DFT results

monoclinic Na₂YAcS₄ (space group P2/m, no. 10) | r²SCAN with spin–orbit coupling | spin splitting ΔEVB: 0.00 meV | linear-in-k valence-band spin-splitting parameter: 0.00 eV Å | spin-splitting energy ΔE (CB): 0.00 meV | conduction-band spin-splitting coefficient α: 0.00 eV Å
orthorhombic Rb₂LiInP₂ (space group Ibam, no. 72) | r²SCAN with spin–orbit coupling | spin splitting ΔEVB: 0.00 meV | linear-in-k valence-band spin-splitting parameter: 0.00 eV Å | spin-splitting energy ΔE (CB): 0.00 meV | conduction-band spin-splitting coefficient α: 0.00 eV Å
NaTiO(PO4) (space group P21/c) | r²SCAN with spin–orbit coupling | spin splitting ΔEVB: 0.00 meV | linear-in-k valence-band spin-splitting parameter: 0.00 eV Å | spin-splitting energy ΔE (CB): 0.00 meV | conduction-band spin-splitting coefficient α: 0.00 eV Å
orthorhombic KCaH₃ (space group Pnma, no. 62) | r²SCAN with spin–orbit coupling | spin splitting ΔEVB: 0.00 meV | linear-in-k valence-band spin-splitting parameter: 0.00 eV Å | spin-splitting energy ΔE (CB): 0.00 meV | conduction-band spin-splitting coefficient α: 0.00 eV Å
rhombohedral Si₅O(PO₄)₆ (space group R3̄, no. 148) | r²SCAN with spin–orbit coupling | spin splitting ΔEVB: 0.00 meV | linear-in-k valence-band spin-splitting parameter: 0.00 eV Å | spin-splitting energy ΔE (CB): 0.00 meV | conduction-band spin-splitting coefficient α: 0.00 eV Å
orthorhombic CH₆ClNO (space group Pbcm, no. 57) | r²SCAN with spin–orbit coupling | spin splitting ΔEVB: 0.00 meV | linear-in-k valence-band spin-splitting parameter: 0.00 eV Å | spin-splitting energy ΔE (CB): 0.00 meV | conduction-band spin-splitting coefficient α: 0.00 eV Å
monoclinic C₆H₁₀N₄ (space group P2₁/c, no. 14) | r²SCAN with spin–orbit coupling | spin splitting ΔEVB: 0.00 meV | linear-in-k valence-band spin-splitting parameter: 0.00 eV Å | spin-splitting energy ΔE (CB): 0.00 meV | conduction-band spin-splitting coefficient α: 0.00 eV Å
rhombohedral PaOSI (space group R3m, no. 160) | r²SCAN with spin–orbit coupling | spin splitting ΔEVB: 0.00 meV | spin-splitting energy ΔE (CB): 180 meV
InCl4 (space group C2/m) | r²SCAN with spin–orbit coupling | spin splitting ΔEVB: 0.00 meV | linear-in-k valence-band spin-splitting parameter: 0.00 eV Å | spin-splitting energy ΔE (CB): 0.00 meV | conduction-band spin-splitting coefficient α: 0.00 eV Å
Rb2BaPa2S7 (space group I4/mmm) | r²SCAN with spin–orbit coupling | spin splitting ΔEVB: 0.00 meV | linear-in-k valence-band spin-splitting parameter: 0.00 eV Å | spin-splitting energy ΔE (CB): 0.00 meV | conduction-band spin-splitting coefficient α: 0.00 eV Å
orthorhombic Rb₃H₂(BH₄) (space group Cmc2₁, no. 36) | r²SCAN with spin–orbit coupling | spin splitting ΔEVB: 0.00 meV | spin-splitting energy ΔE (CB): 0.00 meV
tetragonal SrCa₂BiN (space group P4/mmm, no. 123) | r²SCAN with spin–orbit coupling | spin splitting ΔEVB: 0.00 meV | linear-in-k valence-band spin-splitting parameter: 0.00 eV Å | spin-splitting energy ΔE (CB): 0.00 meV | conduction-band spin-splitting coefficient α: 0.00 eV Å
wurtzite-stannite Cu₂ZnGeS₄ | r²SCAN with spin–orbit coupling | spin splitting ΔEVB: 1 meV | spin-splitting energy ΔE (CB): 0.00 meV | conduction-band spin-splitting coefficient α: 0.05 eV Å
monoclinic Cs₂K₄Mg₂O₅ (space group C2/m, no. 12) | r²SCAN with spin–orbit coupling | spin splitting ΔEVB: 0.00 meV | linear-in-k valence-band spin-splitting parameter: 0.00 eV Å | spin-splitting energy ΔE (CB): 0.00 meV | conduction-band spin-splitting coefficient α: 0.00 eV Å
Sr2ZnO2Br2 (space group I4/mmm) | r²SCAN with spin–orbit coupling | spin splitting ΔEVB: 0.00 meV | linear-in-k valence-band spin-splitting parameter: 0.00 eV Å | spin-splitting energy ΔE (CB): 0.00 meV | conduction-band spin-splitting coefficient α: 0.00 eV Å
Zn3AsICl2 (space group Pm) | r²SCAN with spin–orbit coupling | spin splitting ΔEVB: 0.00 meV | linear-in-k valence-band spin-splitting parameter: 0.06 eV Å | spin-splitting energy ΔE (CB): 0.00 meV | conduction-band spin-splitting coefficient α: 0.12 eV Å